First-principles data

crystal & space group & system & method & remark & result \\
\hline
Pt$_3$AgCu$_8$ & - & (001) surface slab, thickness ≈ 13 Å, indexed as {111} in the underlying cubic cell & hybrid DFT (HSE06) & - & work function 4.66 eV \\
Ru4RhAl5 & - & (110) film, about 9 Å thick ({310} on the underlying cubic axes) & DFT (PBEsol) & - & lattice constant a 2.966 Å; lattice constant b 9.420 Å; mean distance to the nearest neighbour 2.515 Å; height between the outermost atoms 8.179 Å \\
TaNb$_2$W$_8$(0 0 1) & C2/m & film thickness 20.6 Å & vdW-DF-cx & - & work function 3.35 eV \\
Ca4MgNbO6 & C2/m & - & DFT (PBEsol) & - & volume 12.2 Å³ per atom \\
BaSrCuAsO & Pm & - & DFT (r2SCAN) & - & energy of formation -1.60 eV per atom \\
ZnGa$_2$SiAs$_4$ & I$\bar{4}$2m & - & SevenNet-0+D3(BJ) (machine-learned potential) & - & volume 22.3 Å³ per atom \\
BeSnPAs & I2$_1$2$_1$2$_1$ & Ga substituting for Sn (Ga$_{\mathrm{Sn}}$), 1 out of 8 & hybrid DFT (HSE06) & - & calculated widest gap near the Fermi level 1.353 eV; calculated gap between filled and empty levels 0.000 eV \\
Nb5S2 & P-1 & - & WC & - & density of states within about 0.4 eV of the Fermi level 0.728 states/eV per atom \\
RhAuSn$_2$ & P$\bar{3}$m1 & Fe substituting for Rh (Fe$_{\mathrm{Rh}}$), 1 out of 9 & DFT (r2SCAN) & - & lattice constant a 4.170 Å; lattice constant c 5.490 Å; mean distance from the doped site to its 8 nearest neighbours 2.703 Å; change in volume per atom 0.048 % \\
BaGdO$_3$ & R$\bar{3}$c & neutral Gd monovacancy (V$_{\mathrm{Gd}}$), 30-atom host supercell, chemical potentials taken from the elemental phases & DFT (r2SCAN) & doubtful: it includes the strain energy of another functional's geometry & defect formation energy 13.71 eV \\
KTiS$_2$ & R3m & neutral S monovacancy (V$_{\mathrm{S}}$) (site 2 of 2), cell size N$_{atoms}$ = 28 & r²SCAN+D3(BJ) & - & density of states within about 0.4 eV of the Fermi level 0.579 states/eV per atom \\
Ti2VC2 & C2/m & (001) surface, 11.0 Å film & hybrid DFT (HSE06) & - & density of states within about 0.2 eV of the Fermi level 0.447 states/eV per atom \\
Ba$_2$Ag$_2$CoO$_2$Se$_2$(1 0 0) & I4/mmm & film thickness 4.0 Å & hybrid DFT (HSE06) & - & ionization potential 2.62 eV \\
LiO2Cl & P42/ncm & sheet, 3 layers & DFT (r2SCAN) & - & mean electron mass 0.84 electron masses \\
SrLa$_3$MgIn$_3$ & R3m & - & DFT (r2SCAN) & - & density 5.690 g/cm³; mean distance to the nearest neighbour 3.365 Å; lattice constant a 5.642 Å; lattice constant c 27.73 Å; mean distance from La to its 8 nearest neighbours 3.442 Å; mean distance from Sr to its 8 nearest neighbours 3.539 Å \\
Sr6IrRh & Amm2 & neutral Sr vacancy (site 4 of 4), 24-atom cell & mTASK & - & density of states within about 0.4 eV of the Fermi level 0.502 states/eV per atom \\